DFT results

With r2SCAN, we obtain for cubic SrCaInAl (space group #216) a 5s-projected electron count per In site in the occupied bands of 1.6, a barycentre of the filled part of the In 5s band referenced to the Fermi energy of -5.27 eV, a 5p-projected electron count per In site in the occupied bands of 2.7, a barycentre of the filled part of the In 5p band referenced to the Fermi energy of -1.41 eV, a 3p-projected electron count per Al site in the occupied bands of 2.6 and a barycentre of the filled part of the Al 3p band referenced to the Fermi energy of -1.32 eV.
Calculations on trigonal Se (space group #154) with r²SCAN+rVV10 yield a 4p-projected electron count per Se site in the occupied bands of 4.1 and a Se 4p-band center vs. VBM (occupied states) of -2.99 eV.
With r2SCAN, we obtain for Sc4Zr2C3S3 (space group C2/c) a 3d-projected electron count per Sc site in the occupied bands of 1.8, a 4d-projected electron count per Zr site in the occupied bands of 2.8, a 2p-projected electron count per C site in the occupied bands of 3.5, a barycentre of the filled part of the C 2p band referenced to the Fermi energy of -2.65 eV, a 3p-projected electron count per S site in the occupied bands of 4.8 and a barycentre of the filled part of the S 3p band referenced to the Fermi energy of -4.60 eV.
With r2SCAN, we obtain for orthorhombic La2Zn3Al (space group #69) a 5d-projected electron count per La site in the occupied bands of 2.6, a barycentre of the filled part of the La 5d band referenced to the Fermi energy of -1.75 eV, a 4f-projected electron count per La site in the occupied bands of 0.1, a barycentre of the filled part of the La 4f band referenced to the Fermi energy of -1.15 eV, a 3d-projected electron count per Zn site in the occupied bands of 9.9 and a barycentre of the filled part of the Zn 3d band referenced to the Fermi energy of -7.19 eV.
With r2SCAN, we obtain for orthorhombic NaGdTiO4 (space group #57) a 2p-projected electron count per O site in the occupied bands of 4.9 and an O 2p-band center vs. VBM (occupied states) of -1.93 eV.
With r2SCAN, we obtain for orthorhombic Ba2PdCuSn4 (space group #38) a 5s-projected electron count per Sn site in the occupied bands of 1.6, a barycentre of the filled part of the Sn 5s band referenced to the Fermi energy of -7.17 eV, a 5p-projected electron count per Sn site in the occupied bands of 3.1 and a barycentre of the filled part of the Sn 5p band referenced to the Fermi energy of -2.26 eV.
With r2SCAN, we obtain for tetragonal LaPdZnSi2 (space group #119) a 5d-projected electron count per La site in the occupied bands of 2.4, a barycentre of the filled part of the La 5d band referenced to the Fermi energy of -2.78 eV, a 4f-projected electron count per La site in the occupied bands of 0.2, a barycentre of the filled part of the La 4f band referenced to the Fermi energy of -2.06 eV, a 4d-projected electron count per Pd site in the occupied bands of 9.3 and a barycentre of the filled part of the Pd 4d band referenced to the Fermi energy of -3.69 eV.
With r2SCAN, we obtain for monoclinic K3DyY2O6 (space group #12) a 2p-projected electron count per O site in the occupied bands of 5.0 and an O 2p-band center vs. VBM (occupied states) of -1.04 eV.
With r²SCAN+rVV10, we obtain for rhombohedral Cs2UHfS6 (space group #166) a 3p-projected electron count per S site in the occupied bands of 4.5 and a S 3p-band center vs. VBM (occupied states) of -2.16 eV.
With r²SCAN+U, we obtain for CaSmCuO3Cl (space group P4/nmm) a 5d-projected electron count per Sm site in the occupied bands of 1.3, a Sm 5d-band center vs. VBM (occupied states) of -2.62 eV, a 3d-projected electron count per Cu site in the occupied bands of 9.2, a Cu 3d-band center vs. VBM (occupied states) of -3.75 eV, a 2p-projected electron count per O site in the occupied bands of 5.1 and an O 2p-band center vs. VBM (occupied states) of -2.25 eV.
With r2SCAN, we obtain for tetragonal MgTiCu4Zn2 (space group #123) a 3d-projected electron count per Ti site in the occupied bands of 3.2, a barycentre of the filled part of the Ti 3d band referenced to the Fermi energy of -1.90 eV, a 3d-projected electron count per Cu site in the occupied bands of 9.8, a barycentre of the filled part of the Cu 3d band referenced to the Fermi energy of -3.40 eV, a 3d-projected electron count per Zn site in the occupied bands of 10 and a barycentre of the filled part of the Zn 3d band referenced to the Fermi energy of -7.38 eV.
With r2SCAN, we obtain for Au8Ge2Bi (space group C2/m) a 5d-projected electron count per Au site in the occupied bands of 9.7, a barycentre of the filled part of the Au 5d band referenced to the Fermi energy of -4.56 eV, a 4s-projected electron count per Ge site in the occupied bands of 1.7, a barycentre of the filled part of the Ge 4s band referenced to the Fermi energy of -8.65 eV, a 4p-projected electron count per Ge site in the occupied bands of 2.8 and a barycentre of the filled part of the Ge 4p band referenced to the Fermi energy of -4.09 eV.
Calculations on Fe2GeS4 (space group Pnma) with r2SCAN yield a 3d-projected electron count per Fe site in the occupied bands of 6.4, a Fe 3d-band center vs. VBM (occupied states) of -3.15 eV, a 4s-projected electron count per Ge site in the occupied bands of 1.2, a Ge 4s-band center vs. VBM (occupied states) of -10.93 eV, a 4p-projected electron count per Ge site in the occupied bands of 2.2 and a 3p-projected electron count per S site in the occupied bands of 4.8.
With r2SCAN, we obtain for triclinic Y2MoO3(SeO3)3 (space group #2) a 2p-projected electron count per O site in the occupied bands of 4.8 and an O 2p-band center vs. VBM (occupied states) of -2.70 eV.
Calculations on tetragonal MgNiRuP2 (space group #119) with r2SCAN yield a 3d-projected electron count per Ni site in the occupied bands of 8.9, a barycentre of the filled part of the Ni 3d band referenced to the Fermi energy of -2.75 eV, a 4d-projected electron count per Ru site in the occupied bands of 7.6, a barycentre of the filled part of the Ru 4d band referenced to the Fermi energy of -3.42 eV, a 3p-projected electron count per P site in the occupied bands of 3.7 and a barycentre of the filled part of the P 3p band referenced to the Fermi energy of -5.68 eV.
With r2SCAN, we obtain for tetragonal La6CoIrIn2 (space group #139) a 5d-projected electron count per La site in the occupied bands of 2.1, a barycentre of the filled part of the La 5d band referenced to the Fermi energy of -1.83 eV, a 4f-projected electron count per La site in the occupied bands of 0.2, a barycentre of the filled part of the La 4f band referenced to the Fermi energy of -1.61 eV, a 3d-projected electron count per Co site in the occupied bands of 7.9 and a barycentre of the filled part of the Co 3d band referenced to the Fermi energy of -2.26 eV.